Simulation summary

Formula & Symmetry & Case & Method & Result \\
\hline
ruthenium nickel silicide (RuNiSi$_{2}$) & P4/mmm & (1 1 0) slab, 6.2 Å film & PBEsol & mean distance to the nearest neighbour 2.421 Å; distance between the film's outermost nuclei 4.239 Å; shortest distance between two atoms 2.369 Å \\
As$_{2}$Se$_{3}$ & P2$_{1}$/c & free-standing 2D crystal, 1 layer & PBE+D3(BJ) & mean distance to the nearest neighbour 2.417 Å; height between the outermost atoms 2.967 Å; lattice constant a 4.207 Å; lattice constant b 12.07 Å \\